1. Bi<sub>2</sub>AlCrO<sub>6</sub> [Pc]: r2SCAN+U ρ 8.52 g/cm³, E<sub>hull</sub> (compound itself excluded from the hull) 41 meV atom⁻¹